Simulation summary

| compound | symmetry | functional | volume [Å³/atom] |
|---|---|---|---|
| Sc4Au5Zn | P4/mmm | DFT (r2SCAN) | 19 |
| orthorhombic CuHg3S4 | Pmn21 | DFT (r2SCAN) | 23 |
| tetragonal Y2Pt4Ga3Al | P-4m2 | DFT (r2SCAN) | 18 |
| Ti3Cu2In3 | P-62m | DFT (r2SCAN) | 17 |